Interstitial C next to a vacancy of Hf in HfAl (Cmcm) was studied in RPBE + defect scattering theory (remark: not checked against measurements; only metastable, as the same atoms are lower as a pair), where its Tr(Δρ_0)/(3c) (c → 0) equals 48.8 μΩ cm per at.%.